DFT results

Y3O4I [P4/mmm] by r²SCAN => net magnetization 0.0 μB/atom
Al8 As6 Se4 Zn1 [C222] by r2SCAN+rVV10 => G 37 GPa, E 92 GPa
Bi2 O12 Pb1 Sc2 Sn1 [Cmm2] by r2SCAN+rVV10 => mean atomic volume 13 Å^3/atom
cesium strontium ruthenium arsenide (CsSrRu4As4) [P4/mmm] by r2SCAN+rVV10 => mean atomic volume 22 Å^3/atom
thorium hafnium oxide (Th3HfO8) [P2_1/c], (41-1) surface by r²SCAN => E_vac − E_VBM 6.1 eV
lanthanum aluminium oxide [Imma] by r²SCAN => volumetric mass density 6.51 g/cm³, formation energy with respect to competing phases -69 meV/atom, E_coh per atom 6.83 eV atom⁻¹ [experiment: LaAlO3 (rhombohedral perovskite, R-3c): density = 6.51 g/cm³]
yttrium cadmium gallium germanide (Y2CdGa3Ge) [P-3m1], (0001) surface by r²SCAN => surface formation energy 0.7 J m⁻²
As1 Ge1 Se1 [Pnna], (001) surface by band alignment (HSE06, as a correction to r2SCAN+rVV10) => height of the HSE06 conduction band edge above the water reduction level at pH 7 0.11 eV, HSE06 driving force for water oxidation at pH 7 0.64 eV, HSE06 limiting driving force for water splitting at pH 7 on the most stable surface 0.11 eV
zinc beryllium sulfide (ZnBe2S3) [Imm2] by HSE => computed minimum direct band gap 4.11 eV
intermetallic Sc2ZrCo [Pnma], nitrogen at an interstitial site by r²SCAN (remark: in a cell of 16 atoms) => binding energy (BE) of one additional N atom 4.11 eV, relaxation volume of one N interstitial -0.8 Å^3
Cd2SnGeAs4 [I-4] by r2SCAN+rVV10 => G 28 GPa, E 72 GPa
RhGe [Pnma], (011) surface by r²SCAN (remark: on (011), nearest to Ge and Rh) => dissociative adsorption barrier of gas-phase H2O (r2SCAN) 0.26 eV, dissociation barrier of adsorbed H2O (r2SCAN) 0.63 eV, r2SCAN TS energy for H2O dissociation relative to the gas-phase molecule and clean surface 0.26 eV, r²SCAN co-adsorption energy of adjacent H2O fragments -0.72 eV